formula & symmetry & functional & average vacancy-set energy with RPA correction [eV] \\
\hline
V6TcRu & I4/mmm & r²SCAN with the RPA's correction & 3.27 \\
RePt2 & Immm & r²SCAN with the RPA's correction & 1.61 \\
TiNiSi & P-62m & r²SCAN with the RPA's correction & 1.84 \\
TaPt5Zn & P4/mmm & r²SCAN with the RPA's correction & 1.73 \\
TmAu2 & I4/mmm & r²SCAN with the RPA's correction & 1.65 \\
CaAu5 & P6/mmm & r²SCAN with the RPA's correction & 0.94 \\
CaTmAu2 & Fm-3m & r²SCAN with the RPA's correction & 1.24 \\
NbPd3 & P63/mmc & r²SCAN with the RPA's correction & 2.02 \\